r2SCAN ΔSCF on HSE06 geometries gives a Si atom (bonded to 4 Si at 2.34 to 2.39 Å; 2.3 Å from the defect's centre; 1.5 Å into the Si from the interface) at an O vacancy with added H (charge +1; 1.3 Å into the Si from the interface) in a stack of SiO2/Si(001) (model 2) (remark: atoms' shifts narrowly missed their lab check; one small model of the interface; the frozen core made Si's shifts 12% too large in test molecules) a core-level Si 2p binding-energy shift (relative to the same atom without the defect) of -0.23 eV.